First-principles data

Formula  Symmetry  System  Functional  Remark  Result
P_Si–H complex near the interface between SiO2 and the polar faces of 4H-SiC  -  3.2 Å deep in 4H-SiC, interface 1, Si-face (0001) 4H-SiC/SiO2  HISS  one site in one model; not checked against measurements  hydrogen binding energy (positive when bound, relative to the free atom) for a charge-conserving reaction at q = +1 -0.06 eV; hydrogen binding energy (positive when bound, relative to the free atom) for a charge-conserving reaction at q = 0 2.15 eV; E_bind(H) (isolated-atom reference, exothermic positive, E_F at midgap of 4H-SiC) 0.09 eV; E_b vs. free H atom (E_F = E_c of 4H-SiC, > 0 if bound) 1.93 eV
unsupported (0001) nanosheet of 2 cation layers taken from the wurtzite polymorph of AlN (P6_3mc)  -  2×2 slab, positive and negative faces covered with OH⁻ and H⁺, respectively, at 3 per 33 Å² each  LDA on r2SCAN+rVV10 geometries  not checked against measurements; it may have no barrier to the lower form; only metastable  E_surf (mean of both faces, relative to the crystal and free H2O at 0 K) -0.05 J/m^2; formation energy from bulk wurtzite (P63mc) and free H2O molecules at 0 K -23.9 meV per cation
amorphous indium gallium zinc oxide with an atomic ratio of In:Ga:Zn = 1:1:4  -  O atom (bonded to 1 In, 1 Ga and 1 Zn at 1.81 to 2.20 Å), undefected host, quenched structure no. 5  r²SCAN  such values missed their lab check; a learned potential made the glass  ¹⁷O quadrupole coupling C_Q (eQV_zz/h) 4.10 MHz; η (EFG) 0.85
β-Si3N4(0001) with 6.0 NH2 and 6.0 NH per nm²  -  reaction N-H* + N-AlMe(OiPr)* → (N)2Al(OiPr)* + CH4 (later ligand exchange; following N-H* + AlMe2(OiPr) → N-AlMe(OiPr)* + CH4; the grafted Al is bonded to one N and two NH2 of the surface), 1.50 nm² cell  r2SCAN+rVV10  not checked against measurements; other bonds change too  reaction energy ΔE with the products at infinite separation 0.03 eV; reaction energy to the adsorbed products, before desorption -0.13 eV; energy of desorption of the volatile reaction product 0.17 eV
wurtzite GaN  P63mc  Mn on Ga's site next to Sn on Ga's site, net spin 4 μB at charge +1 and 5 μB at charge 0  r²SCAN  such barriers missed their lab check, and real ones can be far lower  classical barrier to electron trapping by the defect in charge state +1, from configuration-coordinate curves 0.19 eV; Marcus electron-capture barrier, q = +1 0.22 eV; activation barrier for capture of a hole at charge 0, Marcus model 0.08 eV
amorphous phase of Hf2Si2O5N2  -  reaction Si-O + NH3 → Si-NH2 + H-O of one molecule with one Si-O bond, at a representative 1.59 Å Si–O bond, attacked Si coordinated by 4 O, leaving O by 1 Si and 1 Hf, Si–O–Hf angle 129°  rev-vdW-DF2 on r2SCAN+rVV10 geometries  the same calculation in r2SCAN+rVV10 missed its lab check on reaction energies; a learned potential made the glass; other bonds change too; the search is unsure in glasses with a metal  energy of the product minus that of the free molecule plus the empty glass 0.92 eV
monoclinic HfO2  #14  W_Hf–La_Hf pair, charge -2, spin 3/2, about C1 symmetry, nucleus: Hf with 7 O at 2.04 to 2.23 Å, 3.35 Å from the atom with the most spin  r2SCAN on HSE06 geometries  hardly checked against measurements for such a metal; the isotropic part lacks core polarization  isotropic hyperfine coupling constant of ¹⁷⁷Hf 4.58 MHz; axial part (A∥ − A_iso)/2 of the ¹⁷⁷Hf hyperfine tensor -0.12 MHz
HCOOH(ads) → CHOH(ads) + O(ads) on Ir(211) at a CH2CHCH2 precoverage of 1.8 nm⁻²  -  A = 1.09 nm²  optB88-vdW//rev-vdW-DF2  not checked against measurements  energy of reaction with all species adsorbed separately -0.51 eV